Task: estimate the r²SCAN+D3(BJ) result for neutral interstitial Ta in Hf2Ta2SSe7 (#156) (36-atom simulation cell).
Answer: largest shift of a host atom 0.140 Å

Q: What does r²SCAN+rVV10 give for the (001) surface plane of Mo2As3 (#11) (8.6 Å thick)?
A: The density of states within about 0.2 eV of the Fermi level is 0.693 states/eV per atom.

Task: estimate the r2SCAN result for Mo2RuCu (P4mm).
Answer: density of states within about 0.2 eV of the Fermi level 0.945 states/eV per atom and mean Fermi velocity 2.698 10⁵ m/s

Q: What does r²SCAN+D3(BJ) give for Hf2Zr2S5Se3 (#6)?
A: The computed widest gap near the Fermi level is 0.654 eV and the computed gap between filled and empty levels is 0.654 eV.

Task: estimate the r²SCAN+SOC result for a Ge dopant on a C site (site 2 of 2) in Ti4C3O (#65) (1-in-12 replacement) (remark: doubtful: it includes the strain energy of another functional's geometry).
Answer: substitution energy 4.05 eV

Q: What does r2SCAN give for a neutral vacancy on the Ag sublattice in AgGa7 (#225) (supercell of 32 atoms, under gallium-rich conditions) (remark: doubtful: it includes the strain energy of another functional's geometry)?
A: The formation energy is 0.80 eV.

Q: What does MACE-MPA-0 (machine-learned potential) give for Sc5SiSe5 (#12)?
A: The shear modulus (Hill average) is 47.20 GPa, the Young's modulus (Hill average) is 112.5 GPa, the Poisson's ratio (Hill average) is 0.191, the longitudinal speed of sound in a polycrystal is 5.286 km/s, the transverse speed of sound in a polycrystal is 3.266 km/s and the elastic Debye temperature is 382.2 K.

Q: What does SevenNet-l3i5 (machine-learned potential) give for a N dopant on an O site (next to 1 Hf and 2 Zr) in HfZr2TiO8 (#12) (1-in-24 replacement)?
A: The substitution energy is 5.24 eV.